First-principles data

When CaPdZnGe (R3m) is calculated with PET-MAD-S 1.6 (machine-learned potential), the Voigt–Reuss–Hill shear modulus is 25.21 GPa, the aggregate Young's modulus Y (VRH) is 67.13 GPa, the elastic stiffness constant C11 is 132.8 GPa, the elastic stiffness constant C12 is 77.08 GPa, the elastic stiffness constant C13 is 34.89 GPa and the elastic stiffness constant C33 is 79.11 GPa.